Within transition-state theory on r2SCAN+rVV10, one CO molecule in amorphous carbon-doped silicon oxide (SiCOH) with a methyl/Si molar ratio of unity (represented by Si22C22O33H66) (at one cell's bottleneck, centred 1.75 Å from the nearest atom of the undisturbed glass, closest contact C to H 2.43 Å) (remark: not checked against measurements; the glass is a bond-switching model; what the saddle joins is unconfirmed; the top is approximate, as no saddle converged; uncertain by an order of magnitude or more; a real film may be far more permeable) is found to have a log10 of the permeability in mol/(m s Pa) (that cell's, dilute gas, 25 °C) of -16.2, a log10 of the permeability in mol/(m s Pa) (that cell's, dilute gas, 200 °C) of -15.5 and a log10 of the permeability in mol/(m s Pa) (that cell's, dilute gas, 400 °C) of -15.2.

Within transition-state theory on rev-vdW-DF2 on r2SCAN+rVV10 geometries, one Kr atom in p-OSG (SiCOH) with 2 CH3 per 3 Si (cell composition Si27C18O45H54) (remark: not checked against measurements; the glass is a bond-switching model; uncertain by an order of magnitude or more; a real film may be far more permeable; in some cells what the saddle joins is unconfirmed, or a lower path may be missing, or the top is approximate, as no saddle converged) is found to have a log10 of the permeability in mol/(m s Pa) (dilute gas, 25 °C, median over 5 cells) of -11.9, a log10 of the permeability in mol/(m s Pa) (dilute gas, 200 °C, median over 5 cells) of -12.5 and a log10 of the permeability in mol/(m s Pa) (dilute gas, 400 °C, median over 5 cells) of -12.8.

Within transition-state theory on r2SCAN+rVV10, one Ne atom in amorphous carbon hydrogenated to 36 at.% H (model composition C96H54) (at one cell's bottleneck, in a ring of 26 C atoms, centred 1.43 Å from the nearest atom of the undisturbed glass, closest contact Ne to H 1.92 Å) (remark: not checked against measurements; the glass is a bond-switching model; uncertain by an order of magnitude or more; a real film may be far more permeable) is found to have a log10 of the permeability in mol/(m s Pa) (that cell's, dilute gas, 25 °C) of -30.5, a log10 of the permeability in mol/(m s Pa) (that cell's, dilute gas, 200 °C) of -24.4 and a log10 of the permeability in mol/(m s Pa) (that cell's, dilute gas, 400 °C) of -21.3.

One CO2 molecule in amorphous SiOCN with 11 at.% H (Si40O40N18C10H14 model) (at one cell's bottleneck, in a ring of 8 Si, 1 C, 2 N and 5 O atoms, centred 2.17 Å from the nearest atom of the undisturbed glass, closest contact C to H 2.35 Å) was studied in transition-state theory on r2SCAN+rVV10 (remark: not checked against measurements; the glass is a bond-switching model; may hold only below about 10^3 Pa; for the intact gas, which may also react with the glass; uncertain by an order of magnitude or more; a real film may be far more permeable), where its log10 of the permeability in mol/(m s Pa) (that cell's, dilute gas, 25 °C) equals -15.7.

One CH4 molecule in amorphous SiBCN with 8 at.% H (Si28B24N54C8H10 model) was studied in transition-state theory on r2SCAN+rVV10 (remark: not checked against measurements; the glass is a bond-switching model; for the intact gas, which may also react with the glass; uncertain by an order of magnitude or more; a real film may be far more permeable), where its log10 of the permeability in mol/(m s Pa) (dilute gas, 200 °C, median over 5 cells) equals -37.8 and its log10 of the permeability in mol/(m s Pa) (dilute gas, 400 °C, median over 5 cells) equals -31.1.

One HF molecule in a-SiO2 (at one cell's bottleneck, in a ring of 8 Si and 8 O atoms, centred 2.17 Å from the nearest atom of the undisturbed glass, closest contact H to O 1.58 Å) was studied in transition-state theory on r2SCAN+rVV10 (remark: not checked against measurements; a learned potential made the glass; uncertain by an order of magnitude or more; a real film may be far more permeable), where its log10 of the permeability in mol/(m s Pa) (that cell's, dilute gas, 200 °C) equals -15.0, its log10 of the permeability in mol/(m s Pa) (that cell's, dilute gas, 400 °C) equals -15.0 and its log10 of the permeability in mol/(m s Pa) (that cell's, dilute gas, 900 °C) equals -14.8.

Within transition-state theory on r2SCAN+rVV10, one H2 molecule in a-Nb2O5 (at one cell's bottleneck, in a ring of 5 Nb and 5 O atoms, centred 2.12 Å from the nearest atom of the undisturbed glass, closest contact H to O 2.22 Å) (remark: not checked against measurements; a learned potential made the glass; uncertain by an order of magnitude or more; a real film may be far more permeable) is found to have a log10 of the permeability in mol/(m s Pa) (that cell's, dilute gas, 25 °C) of -23.6, a log10 of the permeability in mol/(m s Pa) (that cell's, dilute gas, 200 °C) of -19.8 and a log10 of the permeability in mol/(m s Pa) (that cell's, dilute gas, 400 °C) of -17.8.

One CO2 molecule in a-SiCN:H with 39 at.% H (modeled as Si36N22C28H54) was studied in transition-state theory on rev-vdW-DF2 on r2SCAN+rVV10 geometries (remark: not checked against measurements; the glass is a bond-switching model; for the intact gas, which may also react with the glass; uncertain by an order of magnitude or more; a real film may be far more permeable; in some cells the top is approximate, as no saddle converged), where its log10 of the permeability in mol/(m s Pa) (dilute gas, 200 °C, median over 5 cells) equals -19.3 and its log10 of the permeability in mol/(m s Pa) (dilute gas, 400 °C, median over 5 cells) equals -18.1.